Compound & Case & Theory & Remark & Result \\
\hline
pristine α-Al$_{2}$O$_{3}$(1-102) & surface O atom (bonded to H and 3 Al; donating an H bond to F; 0.2 Å above the adsorbate-free surface's top heavy atom) beside reacted HF (split into F (on Al) and H (on O)), coverage 0.82 per nm² & PBEsol ΔSCF on r2SCAN+rVV10 geometries & its lab check passed, but had no case like this; other products may be lower & O 1s core-level binding energy (CLBE, from the surface's pre-adsorption vacuum level, aligned to one measured peak) 537.96 eV; O 1s CLS relative to the substrate component 1.83 eV \\
(2×2) phase of fcc-site O on Ir(111) at 1/4 ML coverage & O atom (bonded to C and Ti, and to Ir of the surface; one of 3 alike) of intact adsorbed Ti(OMe)4, coverage 0.98 per nm² & PBEsol ΔSCF on r2SCAN+rVV10 geometries & its lab check passed, but had no case like this; a bond of the surface opens & O 1s core-level binding energy (CLBE, Fermi-level reference, aligned to one measured peak) 530.99 eV \\
α-cristobalite SiO$_{2}$(101) with 4.9 Q³ silanols/nm² & surface O atom (bonded to Si, and to Zr of the adsorbate; 0.4 Å below the adsorbate-free surface's top heavy atom) beside reacted Zr(OiPr)4 (turned into C12H29O4Zr (with H from the slab, on O)), coverage 0.61 per nm² & r2SCAN ΔSCF on r2SCAN+rVV10 geometries & its lab check passed, but had no case like this; other products may be lower & O 1s core-level binding energy (CLBE, from the surface's pre-adsorption vacuum level, aligned to one measured peak) 535.69 eV; O 1s CLS relative to the substrate component -2.28 eV; O 1s BE shift from the substrate line (initial-state part only) -1.59 eV; final-state relaxation term in BE(O 1s) − BE(substrate O 1s) -0.69 eV \\
amorphous HfO$_{2}$ surface with OH at an areal density of 6.7 nm⁻² & surface O atom (bonded to H and Hf, and to Hf of the adsorbate; donating an H bond to O; 1.4 Å below the adsorbate-free surface's top heavy atom) beside the adsorbed product of the step O-H* + O-HfCl3* → (O)2HfCl2* + HCl (earlier: HfCl4 binds at O-H and loses Cl as HCl), coverage 0.84 per nm² & r2SCAN ΔSCF on r2SCAN+rVV10 geometries & its lab check passed, but had no case like this; one small patch, and a learned potential made the glass; the product may have lower forms & O 1s core-level binding energy (CLBE, from the surface's pre-adsorption vacuum level, aligned to one measured peak) 536.19 eV; O 1s CLS relative to the substrate component 1.84 eV; O 1s BE shift from the substrate line (initial-state part only) 0.88 eV; final-state relaxation term in BE(O 1s) − BE(substrate O 1s) 0.96 eV \\
bare monoclinic ZrO2(-111) & O atom (bonded to H and C, and to Zr of the surface; donating an H bond to O) of intact adsorbed CF3COOH, coverage 0.75 per nm² & r2SCAN ΔSCF on r2SCAN+rVV10 geometries & its lab check passed, but had no case like this; at best metastable, as a reacted form is lower; a bond of the surface opens & O 1s core-level binding energy (CLBE, from the surface's pre-adsorption vacuum level, aligned to one measured peak) 537.93 eV; O 1s CLS relative to the substrate component 2.78 eV; O 1s BE shift from the substrate line (initial-state part only) 1.50 eV; final-state relaxation term in BE(O 1s) − BE(substrate O 1s) 1.28 eV \\
AlN(10-10) surface with every topmost Al capped by one OH and every topmost N by one H & surface O atom (bonded to Al, and to Ti of the adsorbate; level with the adsorbate-free surface's top heavy atom) beside the adsorbed product of the step O-H* + Ti(NMe2)4 → O-Ti(NMe2)3* + HNMe2, coverage 1.08 per nm² & HSE06 ΔSCF on r2SCAN+rVV10 geometries & its lab check passed, but had no case like this; the surface is metastable, as it has a lower form; the product may have lower forms & O 1s core-level binding energy (CLBE, from the surface's pre-adsorption vacuum level, aligned to one measured peak) 534.96 eV \\
hydroxylated (0001) surface of wurtzite ZnO with 5.6 bridging OH groups per nm² & surface O atom (bonded to H and 2 Zn; donating an H bond to O; 0.1 Å above the adsorbate-free surface's top heavy atom) beside the adsorbed product of the step O-In(NMe2)2* + H2O → O-In(NMe2)(OH)* + HNMe2 (earlier: In(NMe2)3 monomer binds at O-H and loses NMe2 as HNMe2), coverage 0.92 per nm² & r2SCAN ΔSCF on r2SCAN+rVV10 geometries & its lab check passed, but had no case like this; the slab has an unscreened polarization field; the slab's own field lowers the top's lines by roughly 0.2 eV against the substrate's; the product may have lower forms & O 1s core-level binding energy (CLBE, from the surface's pre-adsorption vacuum level, aligned to one measured peak) 533.42 eV; O 1s CLS relative to the substrate component 0.14 eV; O 1s BE shift from the substrate line (initial-state part only) -0.58 eV \\
amorphous Ta$_{2}$O$_{5}$ surface with OH at an areal density of 4.7 nm⁻² & surface O atom (bonded to Ta, and to Zr of the adsorbate; accepting an H bond from O; 1.2 Å below the adsorbate-free surface's top heavy atom) beside the adsorbed product of the step O-H* + Zr(NMe2)4 → O-Zr(NMe2)3* + HNMe2, coverage 0.79 per nm² & HSE06 ΔSCF on r2SCAN+rVV10 geometries & its lab check passed, but had no case like this; one small patch, and a learned potential made the glass; the surface is metastable, as it has a lower form; the product may have lower forms & O 1s core-level binding energy (CLBE, from the surface's pre-adsorption vacuum level, aligned to one measured peak) 534.66 eV; O 1s CLS relative to the substrate component -0.66 eV \\
hydroxylated anatase TiO$_{2}$ (001) facet with 4.7 singly coordinated OH groups per nm² & O atom (bonded to H and C, and to Ti of the surface) of intact adsorbed EtOH, coverage 0.78 per nm² & PBEsol ΔSCF on r2SCAN+rVV10 geometries & the real surface's full reconstruction is left out & O 1s core-level binding energy (CLBE, from the surface's pre-adsorption vacuum level, aligned to one measured peak) 539.17 eV; O 1s CLS relative to the substrate component 3.49 eV \\
amorphous Si$_{2}$N$_{2}$O surface with NH$_{2}$, OH and NH densities of 1.7, 3.4 and 3.4 nm⁻², respectively & O atom (in CH3O3S, which has no bond to the surface; bonded to S; accepting an H bond from N, accepting an H bond from O; one of 3 alike) of reacted MeSO3H (split into CH3O3S (with no bond to the surface) and H (on N)), coverage 0.85 per nm² & PBEsol ΔSCF on r2SCAN+rVV10 geometries & its lab check passed, but had no case like this; one small patch, and a learned potential made the glass; the surface is metastable, as it has a lower form; other products may be lower & O 1s core-level binding energy (CLBE, from the surface's pre-adsorption vacuum level, aligned to one measured peak) 536.25 eV; O 1s CLS relative to the substrate component -0.10 eV \\
hydroxylated bixbyite In2O3(111), with 3.4 bridging OH per nm² & surface O atom (bonded to H and In, and to In of the adsorbate; 0.8 Å above the adsorbate-free surface's top heavy atom) beside the adsorbed product of the step O-InMe2* + H2O → O-InMe(OH)* + CH4 (earlier: InMe3 binds at O-H and loses Me as CH4), coverage 0.56 per nm² & HSE06 ΔSCF on r2SCAN+rVV10 geometries & its lab check passed, but had no case like this; the product may have lower forms & O 1s core-level binding energy (CLBE, from the surface's pre-adsorption vacuum level, aligned to one measured peak) 535.82 eV; O 1s CLS relative to the substrate component 1.99 eV \\
β-phase Ga$_{2}$O$_{3}$ (010) facet with a hydroxyl layer of 5.8 terminally bound and 5.8 bridge-bonded OH per nm² & surface O atom (bonded to H and Ga, and to Ga of the adsorbate; 0.3 Å below the adsorbate-free surface's top heavy atom) beside the adsorbed product of the step O-GaEt2* + O3 → O-GaEt(CH2CH2-OOOH)* (earlier: GaEt3 binds at O-H and loses Et as C2H6), coverage 0.73 per nm² & r2SCAN ΔSCF on r2SCAN+rVV10 geometries & its lab check passed, but had no case like this; the product may have lower forms & O 1s core-level binding energy (CLBE, from the surface's pre-adsorption vacuum level, aligned to one measured peak) 537.44 eV; O 1s CLS relative to the substrate component 1.70 eV; O 1s BE shift from the substrate line (initial-state part only) 0.83 eV; final-state relaxation term in BE(O 1s) − BE(substrate O 1s) 0.87 eV \\